Si2GeC (P-4m2) by PBEsol (remark: doubtful: the cell and its end members may not have kept one structure) -> ΔE_mix vs. F-43m SiC and F-43m SiGe 411.3 meV per atom